crystal  symmetry  theory  result
Cu2SiO3  Cmcm  DFT (r2SCAN)  density 4.01 g/cm³; energy above competing phases 142 meV/atom; cohesive energy 5.12 eV/atom
orthorhombic Mg<sub>2</sub>Rh<sub>2</sub>O<sub>5</sub>  Cmcm, No. 63  DFT (r2SCAN)  density 6.21 g/cm³; cohesive energy 4.91 eV/atom